Computed values

LAK on r²SCAN geometries run on beta-Ga₂O₃ (C2/m) containing 1.6×10²¹ niobium atoms per cubic centimeter in place of 4.17% of its gallium atoms, uncharged dopants in a regular array, each next to 6 oxygen atoms, r2SCAN lattice as before doping, mirror-only site symmetry, SOC ignored (remark: not checked against measurements; dopant states pin the Fermi level, so the carrier count is an estimate) finished: mean energy of the minority-spin Nb d level in the conduction band (above the valence band edge) = 5.98 eV, bottom of the minority-spin Nb d level in the conduction band (above the valence band edge) = 5.53 eV, top of the minority-spin Nb d level in the conduction band (above the valence band edge) = 6.43 eV, degree of filling of the minority-spin niobium d impurity level lying in the conduction band = 0.0 %, share on Nb of the minority-spin Nb d level in the conduction band = 62 %
r²SCAN on r²SCAN+rVV10 geometries run on free-standing Al₂O₃(001) (θ parent phase, C2/m, thickness of 6 cation layers), 2×1 slab with NH₃ adsorbed on both sides, 1 per 34 Å² on each, indexed to a 11.8 × 2.9 × 5.6 Å cell (remark: not checked against measurements; sensitive to the arrangement of H) finished: magnitude of the vacuum-level step across the film = 0.00 eV
rev-vdW-DF2 run on supported Co_3 cluster on bare GaN(101̄0), unreacted adsorbed state (remark: the same calculation in r2SCAN+rVV10 missed its lab check; a much lower form may have been missed) finished: energy of the heaped or upright form less the flat-lying form = 2.09 eV
LAK run on LaNiIn (No. 189), relaxed using the r2SCAN functional finished: average Fermi velocity = 3.47 ×10⁵ m/s
harmonic transition-state theory on RPBE//rev-vdW-DF2 run on reaction W((CH3)3CN)* → W(CH3C(CH2)(CH3)N)* + H* on W(110) (remark: the barrier may be far too high, as the path may not begin at the reactant's lowest pose) finished: log₁₀(k_−1/s⁻¹), reverse step, per site with θ = 1 for each reacting adsorbate, T = 300 °C = -0.2
transition-state theory on optB88-vdW//r²SCAN+rVV10 run on amorphous WO3 with 4.1 OH per nm² (a model of tungsten's native oxide), reaction C2H3O2* + H2O → AcOH + OH* at a full inhibitor layer of acetic acid (bound by AcOH + OH* → C2H3O2* + H2O; 3.4 per nm²), 1.46 nm² cell, gas at 10 Pa (remark: r2SCAN+rVV10 missed its lab check on layers' densities and losses; a higher saddle may lie on the way; one patch of a glass that a learned potential made; other bonds change too; the loss may only thin the layer) finished: log10 of the net rate per site in s⁻¹ at 150 °C, ignoring competing reactions = -10.8, log10 of the net rate per site in s⁻¹ at 250 °C, ignoring competing reactions = -8.7, log10 of the net rate per site in s⁻¹ at 350 °C, ignoring competing reactions = -7.2, log10 of the net rate per site in s⁻¹ at 450 °C, ignoring competing reactions = -6.1
ωB97X-D3(BJ) run on the gas-phase silylation ScCp2Cl + SiH4 → Sc(SiH3)Cp2 + HCl finished: bond length r(Sc–Cl) (reactant 1, reacting bond) = 2.37 Å, BO_Mayer(Sc–Cl) of the reacting bond in reactant 1 = 1.00, Hirshfeld stockholder charge of the first reactant's scandium atom = 0.44 e, r(H-Si) for the reacting bond of reactant 2 = 1.48 Å, second-reactant Mayer bond order for the H–Si bond that undergoes reaction = 0.96
r2SCAN run on InGaZnO₄ in the amorphous phase, 12 non-hydroxyl O atoms (those within 4 Å of the defect) at interstitial H (charge -1; as a hydroxyl; nearest metals Zn at 2.4 Å, Ga at 2.7 Å, In at 2.8 Å, In at 2.9 Å and Zn at 3.3 Å) (remark: not checked against measurements; a learned potential made the glass; metals trap two of the electrons, and in HSE06 such forms are almost never as stable as charge +1; includes a lasting rearrangement of the glass; without the cell's charged background, about 0.2 eV higher per unit of positive charge) finished: mean O 1s binding energy shift in the initial-state approximation, relative to the same atoms without the defect = 0.06 eV
ωB97M-V//ωB97X-D3(BJ) run on gas-phase ion-pair formation e⁻ + AlH(NEt2) → Al(NEt2)⁺ + H⁻ + e⁻ (remark: not checked against measurements) finished: minimum energy thermochemically required for the reaction at 0 K = 8.53 eV
scalar-relativistic r²SCAN run on O–Tl pair (neutral atoms, isolated), lowest electronic state found, relative to the separated-atom limit (remark: not checked against measurements) finished: interaction energy ΔE_int at 0.5 Å = 1014.9 eV, interaction energy ΔE_int at 0.6 Å = 563.5 eV, interaction energy ΔE_int at 0.7 Å = 326.4 eV
r2SCAN run on Ta₂Si (No. 140) (remark: not checked against measurements) finished: EPC constant λ = 0.409, transport electron-phonon coupling constant λtr along a = 0.428, c-axis transport electron–phonon coupling constant = 0.433, Allen-Dynes logarithmic average phonon frequency = 15.3 meV
binary-encounter-Bethe (BEB) theory on Hartree-Fock orbitals with an ωB97M-V threshold run on gaseous VBr2, name: vanadium dibromide (remark: not checked against measurements; Hartree-Fock's electronic state may differ from DFT's; may be too high, from the shift of the highest orbital) finished: electron-impact TICS at 10 eV = 0.396 Å², electron-impact TICS at 12 eV = 1.74 Å², electron-impact TICS at 15 eV = 4.26 Å², electron-impact TICS at 20 eV = 7.53 Å², electron-impact TICS at 30 eV = 10.9 Å², electron-impact TICS at 50 eV = 12.9 Å²
a collision-limit estimate on ωB97M(2)//PBE0-D3(BJ) run on gas-phase reaction Ti(SiMe3)Cl3 → TiCl3 + SiMe3 (remark: not checked against measurements) finished: log₁₀ of the upper-bound high-pressure-limit rate coefficient in s⁻¹ at 200 °C = -2.0, log₁₀ of the upper-bound high-pressure-limit rate coefficient in s⁻¹ at 300 °C = 1.7, log₁₀ of the upper-bound high-pressure-limit rate coefficient in s⁻¹ at 400 °C = 4.3
HSE06 ΔSCF on r²SCAN geometries run on a-InGaO (In:Ga = 3:1), O atom (neighbours In at 2.00 Å (which has 5 O), In at 2.03 Å (5 O), In at 2.24 Å (6 O), In at 2.62 Å (6 O); 2.72 Å from the defect) at an O vacancy holding one H (charge +1; as H on metal; the missing O was bonded to 3 In; nearest metals In at 2.0 Å, In at 2.1 Å, In at 2.2 Å, In at 3.7 Å and In at 3.7 Å) (remark: not checked against measurements; a learned potential made the glass; without the cell's charged background, about 0.2 eV higher per unit of positive charge) finished: O 1s BE shift vs. mean O BE of the defect-free film = -0.31 eV
optB88-vdW//rev-vdW-DF2 run on *RuO₄ → *RuO₃ + *O on Ru(0001) predosed with oxygen to 5.9 atoms nm⁻², 1.02 nm² surface supercell (remark: the same calculation in rev-vdW-DF2 missed its lab check on clean surfaces' barriers; no saddle was found on the path; the clean surface's value is doubtful) finished: shift in the gas-referenced energy maximum of the proposed path relative to the clean surface = 1.13 eV
B3LYP-D4/C-PCM run on second transition state in the aqueous cleavage of the Ta-N bond of TaO(OH)2-NHTaO(OH)2 (a cluster model of the oxidised surface of a nitride of Ta) by HF2⁻, 3 further explicit waters, etchant at 1 mol/L, a path on which the metal first binds the new group; at this point: Ta-N breaks and H transfer finished: d(Ta–N) for the bond to the leaving group = 3.522 Å, magnitude of the imaginary frequency ν‡ = 48 cm-1
RPBE-D3//r²SCAN+rVV10 run on B(NMe2)3 adsorbed on α-cristobalite SiO2(101) with 4.9 single silanols per nm², adsorbed without dissociation, 0.61/nm² (remark: the same calculation in r2SCAN+rVV10 missed its lab check) finished: E_ads (negative for stable adsorption) = -0.71 eV
r²SCAN-D4//ωB97X-D3(BJ) run on gas-phase dissociative ionization e⁻ + AlMe2(OEt) → AlMe(OEt) + CH3⁺ + 2 e⁻ (remark: not checked against measurements) finished: minimum energy thermochemically required for the reaction at 0 K = 13.39 eV
HSE06 run on Zn₀.₆₇Mg₀.₃₃O (wurtzite), Ca content 4.17% of cation sites, zero external stress, random alloy modelled by one Zn₃₀Mg₁₆Ca₂O₄₈ SQS (remark: not checked against measurements) finished: thickness coupling coefficient kt² = 12.9 %
r²SCAN on r²SCAN+rVV10 geometries run on hydroxylated m-ZrO₂(1̄11) slab with 4.5 bridge-bonded OH per nm² of surface, O atom (in HO2; bonded to O, and to 2 Zr of the surface; accepting an H bond from O) of reacted H2O2 (split into HO2 (on Zr) and H (on O)), at a coverage of 0.75/nm² (remark: other products may be lower) finished: ground-state Bader charge of O = -0.68 e
r²SCAN ΔSCF on r²SCAN+rVV10 geometries run on bare Ir(111), Si atom (in Cl2Si; bonded to 2 Cl, and to 3 Ir of the surface) of reacted Si2Cl6 (split into Cl2Si (on Ir), Cl3Si (on Ir) and Cl (on Ir)), coverage 0.98 per nm² (remark: not checked against measurements; other products may be lower) finished: Si 2p3/2 core-electron binding energy shift (ΔCEBE) from Si attached to 3 Cl and another Si in an isolated Si₂Cl₆ molecule, with the adsorbate-free slab's work function added = -3.18 eV, ΔBE_initial(Si 2p3/2) vs Si bonded to 3 Cl and Si in gas-phase Si₂Cl₆ (adsorbate-free surface WF added) = -0.43 eV, final-state effect on the silicon 2p3/2 core-level shift from silicon bonded to 3 Cl and another Si in an isolated Si₂Cl₆ molecule after vacuum-level alignment with the adsorbate-free surface's work function = -2.75 eV
r²SCAN+rVV10 run on SiHCl₃ on fluorinated wurtzite ZnO(101̄0) with 11.9 F/nm², adsorbed without dissociation, 0.75/nm² (remark: the surface is metastable, as it has a lower form; at best metastable, as a reacted form is lower in r2SCAN+rVV10) finished: smallest interatomic distance between non-bonded adsorbate Cl and surface Zn atoms = 3.19 Å, largest Si-Cl bond length change upon adsorption = 0.019 Å, largest Si-H bond length change upon adsorption = -0.003 Å
ωB97M-V//PBE0-D3(BJ) run on gas-phase reaction B(iPr)3 → BH(iPr)2 + propene (remark: this method missed its lab check) finished: enthalpy of activation at 298 K (one step) = 129.5 kJ mol⁻¹, single-step Gibbs free energy barrier at 298 K and 1 bar = 135 kJ mol⁻¹, single-step Gibbs free energy barrier at 500 K and 1 bar = 136 kJ mol⁻¹, single-step Gibbs free energy barrier at 700 K and 1 bar = 138 kJ mol⁻¹
r²SCAN-D4//ωB97X-D3(BJ) run on gaseous CrOBr2, name: dibromooxochromium (remark: the singlet is spin-contaminated, so the true gap is probably about twice this) finished: electronic energy difference (singlet minus triplet) = 0.28 eV